crystal; space group; system; lab value; functional; result
trigonal Mg3Cd3S4Te2; No. 156; -; -; r²SCAN; lowest zone-center optical phonon frequency (negative if imaginary) 23.31 1/cm
trigonal Co2Zn2Ge; No. 164; -; -; HSEsol; lowest zone-center optical phonon frequency (negative if imaginary) 125.8 1/cm
monoclinic NbW4Mo; No. 12; +1.5% uniaxial strain along [010]; -; MACE-MPA-0 (machine-learned potential); lowest zone-center optical phonon frequency (negative if imaginary) 146.5 1/cm
rhombohedral LaAuO2; No. 166; at 12 GPa; -; r²SCAN; "lowest zone-center optical phonon frequency (negative if imaginary) 82.01 1/cm; average high-frequency dielectric constant 5.073; zero-frequency electronic refractive index (directional average) 2.252; double refraction (n_e − n_o) -0.084"
orthorhombic Zr2HgN; No. 63; on the lattice of Zr2ZnN; -; PET-OMat-S (machine-learned potential); lowest zone-center optical phonon frequency (negative if imaginary) 29.53 1/cm
orthorhombic InGa2AlAs4; No. 25; +1.6% biaxial strain in the (100) plane; -; HSE; lowest zone-center optical phonon frequency (negative if imaginary) 58.76 1/cm
NbVAu2; P4/mmm; -0.75% biaxial strain in the (110) plane; -; GGA-PBEsol; lowest zone-center optical phonon frequency (negative if imaginary) 86.55 1/cm
rhombohedral Ga4Te2SeS; No. 160; -; -; rVV10; lowest zone-center optical phonon frequency (negative if imaginary) 19.99 1/cm
trigonal Tl2ZrF6; No. 164; +1% biaxial strain in the (0001) plane; -; r²SCAN; "lowest zone-center optical phonon frequency (negative if imaginary) 21.16 1/cm; average high-frequency dielectric constant 2.890; zero-frequency electronic refractive index (directional average) 1.700; double refraction (n_e − n_o) -0.037"
tetragonal Sn4S5; No. 87; +2.4% biaxial strain in the (110) plane, other dimensions held; -; PET-OMAD-S (machine-learned potential); lowest zone-center optical phonon frequency (negative if imaginary) 51.47 1/cm
β-HfMo2O8; C2/c; +1.5% uniaxial strain along [100]; -; r²SCAN; lowest zone-center optical phonon frequency (negative if imaginary) 66.44 1/cm
orthorhombic ordered Ta0.5Nb1.5Ni; No. 42; -; -; r²SCAN; lowest zone-center optical phonon frequency (negative if imaginary) 85.43 1/cm
tetragonal Sc2InAlN4; No. 99; -; -; r²SCAN; lowest zone-center optical phonon frequency (negative if imaginary) -160.0 1/cm
HfTaW2Si2; Fmm2; -; -; HSE12s; lowest zone-center optical phonon frequency (negative if imaginary) 67.24 1/cm
hexagonal KCuS; No. 194; -; -; GGA-PBEsol; lowest zone-center optical phonon frequency (negative if imaginary) 68.12 1/cm
trigonal SrAg2Se2; No. 164; -; -; optB88-vdW; lowest zone-center optical phonon frequency (negative if imaginary) 57.32 1/cm
rhombohedral Hf2ZrCN; No. 160; -; -; PET-MAD-S 1.6 (machine-learned potential); lowest zone-center optical phonon frequency (negative if imaginary) 66.77 1/cm
SrYRu2Ge2; P4mm; -; -; PET-OMAD-S (machine-learned potential); lowest zone-center optical phonon frequency (negative if imaginary) 111.7 1/cm
tetragonal BaZnGa3; No. 119; -; -; r²SCAN; lowest zone-center optical phonon frequency (negative if imaginary) 61.39 1/cm
MoCr7; I4/mmm; -1% biaxial strain in the (001) plane; -; r²SCAN; lowest zone-center optical phonon frequency (negative if imaginary) 182.8 1/cm
tetragonal ScPt2Cu; No. 139; -; -; r²SCAN; lowest zone-center optical phonon frequency (negative if imaginary) 109.0 1/cm
Al2NP; P3m1; -0.5% biaxial strain in the (0001) plane; -; r²SCAN; lowest zone-center optical phonon frequency (negative if imaginary) 87.58 1/cm
chalcopyrite CuAlS2; -; +2% uniaxial strain along [001]; unstrained CuAlS2 (chalcopyrite, I-42d): refractive index = 2.4; r2SCAN+D3(BJ); "lowest zone-center optical phonon frequency (negative if imaginary) 83.44 1/cm; average high-frequency dielectric constant 6.029; zero-frequency electronic refractive index (directional average) 2.455; double refraction (n_e − n_o) 0.005"
Ag2NiCu; P4/mmm; -; -; GGA-PBEsol; lowest zone-center optical phonon frequency (negative if imaginary) 103.6 1/cm
orthorhombic ordered PbGe0.5Si3.5; No. 44; -; -; GGA-PBEsol; "lowest zone-center optical phonon frequency (negative if imaginary) 32.85 1/cm; mean κ_lat (T = 300 K) 15.61 W/mK; average κ_L at room temperature (isotopically pure) 16.06 W/mK"
orthorhombic TiMo2Ga9; No. 69; -; -; HSE; lowest zone-center optical phonon frequency (negative if imaginary) 78.54 1/cm
cubic IrPS; No. 198; -; -; r2SCAN+D3(BJ); "lowest zone-center optical phonon frequency (negative if imaginary) 141.4 1/cm; average high-frequency dielectric constant 12.93; zero-frequency electronic refractive index (directional average) 3.596; double refraction (n_e − n_o) 0.000"
pyrite-type SiN2; -; -; -; r2SCAN+D3(BJ); "lowest zone-center optical phonon frequency (negative if imaginary) 421.3 1/cm; average high-frequency dielectric constant 5.179; zero-frequency electronic refractive index (directional average) 2.276; double refraction (n_e − n_o) 0.000"
cubic MgHf3N4; No. 221; +3.6% shear strain between [001] and [110]; -; GAM; lowest zone-center optical phonon frequency (negative if imaginary) 139.0 1/cm
monoclinic InGaAl4P2As4; No. 8; +3% biaxial strain in the (100) plane, other dimensions held; -; GGA-PBEsol; lowest zone-center optical phonon frequency (negative if imaginary) 68.16 1/cm
orthorhombic Sn3Si2Ge; No. 44; -1% biaxial strain in the (001) plane; -; LDA; lowest zone-center optical phonon frequency (negative if imaginary) 62.89 1/cm
hexagonal PtSn; -; +1.6% biaxial strain in the (11-20) plane, other dimensions held; -; GGA-PBEsol; lowest zone-center optical phonon frequency (negative if imaginary) 69.56 1/cm